{"compound": "clean NiAl(110) surface", "system": "ordered monolayer of the thiol C11H22S (R-SH → RS* + ½ H2, R = undec-10-enyl), 3.46 molecules/nm², 2 per cell", "method": "r2SCAN+rVV10 on rev-vdW-DF2 geometries", "remark": "not checked against measurements", "monolayer formation energy per molecule from the uncoated substrate and the vapor (negative values favorable) [eV]": -2.05, "WF of the uncoated surface [eV]": 4.87}
{"compound": "bare RuAl(110)", "system": "ordered monolayer of the phosphonic acid C8H19O3P (R-PO(OH)2 → RPO3H* + ½ H2, R = octyl), 3.19 molecules per nm², 2 per cell", "method": "rev-vdW-DF2", "remark": "not checked against measurements; r2SCAN+rVV10's magnetism here may be an artefact", "monolayer formation energy per molecule from the uncoated substrate and the vapor (negative values favorable) [eV]": -2.56, "reaction energy per unit area relative to the uncoated surface and gas-phase molecules (negative = favorable) [eV/nm²]": -8.2, "WF of the uncoated surface [eV]": 4.97}
{"compound": "pristine Cu(110)", "system": "ordered monolayer of the carboxylic acid C13H26O2 (R-COOH → RCOO* + ½ H2, R = dodecyl), 5.58 molecules/nm², 1 per cell", "method": "rev-vdW-DF2", "remark": "not checked against measurements; a thicker slab binds a little more weakly", "monolayer formation energy per molecule from the uncoated substrate and the vapor (negative values favorable) [eV]": -2.02, "reaction energy per unit area relative to the uncoated surface and gas-phase molecules (negative = favorable) [eV/nm²]": -11.3}
{"compound": "alpha-phase Al₂O₃ with a clean exposed (11̄02) plane", "system": "ordered monolayer of the phosphonic acid C12H27O3P (R-PO(OH)2 → RPO3H* + H*, R = dodecyl, H* on a surface anion), 2.74 molecules/nm², 2 per cell", "method": "optB88-vdW on rev-vdW-DF2 geometries", "remark": "not checked against measurements; protons moved, so the layer isn't quite the equation's product", "monolayer formation energy per molecule from the uncoated substrate and the vapor (negative values favorable) [eV]": -5.39}
{"compound": "pristine Rh(111)", "system": "ordered monolayer of the thiol C12H10S (R-SH → RS* + ½ H2, R = biphenyl-4-yl), 4.02 molecules/nm², 2 per cell", "method": "BEEF-vdW on rev-vdW-DF2 geometries", "remark": "not checked against measurements", "monolayer formation energy per molecule from the uncoated substrate and the vapor (negative values favorable) [eV]": -1.89, "WF of the uncoated surface [eV]": 5.36}
{"compound": "hydroxylated monoclinic ZrO₂(1̄11) surface carrying 4.5 bridging OH per nm²", "system": "ordered monolayer of the silanetriol C4H12O3Si (O-H* + R-Si(OH)3 → O-Si(OH)2R* + H2O, R = butyl), 4.51 molecules/nm², 2 per cell", "method": "BEEF-vdW on rev-vdW-DF2 geometries", "remark": "not checked against measurements; the silanes aren't cross-linked; includes a rearrangement of the surface", "monolayer formation energy per molecule from the uncoated substrate and the vapor (negative values favorable) [eV]": -0.84}
{"compound": "pristine Pd(111)", "system": "ordered monolayer of the amine C8H19N (R-NH2 → RNH2*, R = octyl), 4.36 molecules/nm², 2 per cell", "method": "BEEF-vdW on rev-vdW-DF2 geometries", "remark": "not checked against measurements; r2SCAN+rVV10's magnetism here may be an artefact", "monolayer formation energy per molecule from the uncoated substrate and the vapor (negative values favorable) [eV]": -0.94, "WF of the uncoated surface [eV]": 5.47}
{"compound": "pristine Ru(0001)", "system": "ordered monolayer of the carboxylic acid C12H22O2 (R-COOH → RCOO* + ½ H2, R = undec-10-enyl), 4.54 molecules/nm², 2 per cell", "method": "r2SCAN+rVV10 on rev-vdW-DF2 geometries", "remark": "not checked against measurements", "monolayer formation energy per molecule from the uncoated substrate and the vapor (negative values favorable) [eV]": -2.34, "WF of the uncoated surface [eV]": 5.16}
{"compound": "pristine (110) surface of rutile GeO₂", "system": "ordered monolayer of the phosphonic acid C18H39O3P (R-PO(OH)2 → RPO3H* + H*, R = octadecyl, H* on a surface anion), 4.2 molecules/nm², 3 per cell", "method": "rev-vdW-DF2", "remark": "not checked against measurements; sensitive to the slab's thickness; not every molecule is bonded to the surface; protons moved, so the layer isn't quite the equation's product", "monolayer formation energy per molecule from the uncoated substrate and the vapor (negative values favorable) [eV]": -3.82, "reaction energy per unit area relative to the uncoated surface and gas-phase molecules (negative = favorable) [eV/nm²]": -16.1}
{"compound": "clean RuO₂(110) surface", "system": "ordered monolayer of the phosphonic acid C8H19O3P (R-PO(OH)2 → RPO3H* + H*, R = octyl, H* on a surface anion), 3.4 molecules/nm², 2 per cell", "method": "r2SCAN+rVV10 on rev-vdW-DF2 geometries", "remark": "not checked against measurements; r2SCAN+rVV10's magnetism here may be an artefact; without spin, though the layer may be magnetic", "monolayer formation energy per molecule from the uncoated substrate and the vapor (negative values favorable) [eV]": -3.88}
{"compound": "adsorbate-free wurtzite-structure ZnO(101̄0)", "system": "ordered monolayer of the thiol C11H24OS (R-SH → RS* + H*, R = 11-hydroxyundecyl, H* on a surface anion), 3.98 molecules/nm², 2 per cell", "method": "optB88-vdW on rev-vdW-DF2 geometries", "remark": "not checked against measurements", "monolayer formation energy per molecule from the uncoated substrate and the vapor (negative values favorable) [eV]": -3.21}
{"compound": "pristine Al(111)", "system": "ordered monolayer of the carboxylic acid C12H24O2 (R-COOH → RCOO* + ½ H2, R = undecyl), 4.84 molecules/nm², 1 per cell", "method": "BEEF-vdW on rev-vdW-DF2 geometries", "remark": "not checked against measurements; a thicker slab binds a little more weakly", "monolayer formation energy per molecule from the uncoated substrate and the vapor (negative values favorable) [eV]": -2.28}
{"compound": "clean GaN(101̄0) surface", "system": "ordered monolayer of the carboxylic acid C13H10O2 (R-COOH → RCOO* + H*, R = biphenyl-4-yl, H* on a surface anion), 3.04 molecules/nm², 1 per cell", "method": "BEEF-vdW on rev-vdW-DF2 geometries", "remark": "not checked against measurements", "monolayer formation energy per molecule from the uncoated substrate and the vapor (negative values favorable) [eV]": -3.76}
{"compound": "bare tetragonal SrTiO3(001), SrO-ended", "system": "ordered monolayer of the phosphonic acid C8H19O3P (R-PO(OH)2 → RPO3H* + H*, R = octyl, H* on a surface anion), 4.95 molecules/nm², 3 per cell", "method": "rev-vdW-DF2", "remark": "not checked against measurements", "monolayer formation energy per molecule from the uncoated substrate and the vapor (negative values favorable) [eV]": -3.26, "reaction energy per unit area relative to the uncoated surface and gas-phase molecules (negative = favorable) [eV/nm²]": -16.1}
{"compound": "bare WC(0001), ending in W", "system": "ordered monolayer of the amine C4H11N (R-NH2 → RNH2*, R = butyl), 4.55 molecules/nm², 1 per cell", "method": "BEEF-vdW on rev-vdW-DF2 geometries", "remark": "not checked against measurements", "monolayer formation energy per molecule from the uncoated substrate and the vapor (negative values favorable) [eV]": -1.05, "WF of the uncoated surface [eV]": 5.09}
{"compound": "pristine Ag(111)", "system": "ordered monolayer of the phosphonic acid C8H19O3P (R-PO(OH)2 → RPO3* + H2, R = octyl), 3.47 molecules/nm², 1 per cell", "method": "r2SCAN+rVV10 on rev-vdW-DF2 geometries", "remark": "not checked against measurements", "monolayer formation energy per molecule from the uncoated substrate and the vapor (negative values favorable) [eV]": -0.79, "WF of the uncoated surface [eV]": 4.51}